Calculated properties

HfPt2Se4Te2 (P-3m1) was studied in rVV10, where its V/N equals 25.1 A^3/atom.
Within PBEsol, Mg5PdSn (P4/mmm) is found to have a ΔEf of -0.33 eV per atom.
Within r2SCAN, ScAlN2 (P3m1) (at 2.5 GPa) is found to have a lowest optical-branch frequency at the BZ center (negative for an imaginary mode) of 212.7 cm⁻¹, an average lattice thermal conductivity at 300 K of 75.74 W/mK, a lattice thermal conductivity perpendicular to the c axis at 300 K of 82.93 W/mK, a lattice thermal conductivity in the c direction at 300 K of 61.36 W/mK and an average lattice thermal conductivity of the isotopically pure crystal at 300 K of 75.78 W/mK.
Within PBEsol, CaCo2O6 (P-31m) (on the lattice of CaIr2O6) (remark: without LO-TO splitting) is found to have a top zone-centre optical mode of 604 cm⁻¹.
ordered Ba0.25Sr0.75S (P4/mmm) was studied in r2SCAN (remark: doubtful), where its conduction-band effective mass equals 0.44 mₑ.
Within r2SCAN, SrCu2O2 (I4_1/amd) (+1% uniaxial strain along [001]) is found to have a V/N of 14.6 A^3/atom.
B2NP (P3m1) was studied in r2SCAN, where its conduction-band effective mass equals 0.41 mₑ.
Within HISS, LaAgN (P4/nmm) is found to have a lowest optical-branch frequency at the BZ center (negative for an imaginary mode) of 77.07 cm⁻¹.
Rb2SBr4 (I4/mmm) was studied in LDA, where its ΔEf equals -1.34 eV per atom.
Within PBEsol, CaZn2Si (R-3m) is found to have a ΔEf of -0.16 eV per atom.
PtPdAg4 (Pmmm) was studied in PBEsol, where its lowest optical-branch frequency at the BZ center (negative for an imaginary mode) equals 51.58 cm⁻¹.
La2Pb2SO3Cl2 (Pm) was studied in SevenNet-0+D3(BJ) (machine-learned potential), where its Debye characteristic temperature from elastic data equals 192.7 K.
Within PBEsol, RhPdNi2Ge2 (P4mm) is found to have an elastic modulus C33 of 330.7 GPa, an elastic modulus C44 of 64.81 GPa, an orientationally averaged unscreened plasma frequency of 3.679 eV, a Drude ħω_p (ab-plane component) of 3.836 eV, a Drude plasma energy ħω_p along the c axis of 3.344 eV and a bulk resistivity × MFP, directional mean of 16.01 10⁻¹⁶ Ω m².
Within r2SCAN, CoCuAl2 (Pmc21) is found to have a unit-cell edge length a of 4.027 Å, a unit cell dimension b of 5.028 Å, a c-axis length of 4.869 Å, a ρ of 5.944 g/cc and a mean nearest-neighbour distance of 2.446 Å.
Within PBEsol+D3(BJ), ordered MgS0.2Se0.2Te0.6 (R3m) (+1.6% uniaxial strain along [0001]) is found to have a calculated VBM–CBM gap of 1.53 eV.
Within r2SCAN-L, Cd4MgZnSe5Te (Cm) is found to have a conduction-band effective mass of 0.12 mₑ.